{"compound": "Lu2Cu2SrPbTe6", "space_group": "Amm2", "method": "MACE-MPA-0 (machine-learned potential)", "V/N [Å³/atom]": 29}